PbRhLi<sub>2</sub> [F-43m] by r2SCAN+rVV10 => ΔH<sub>f</sub> -0.32 eV/atom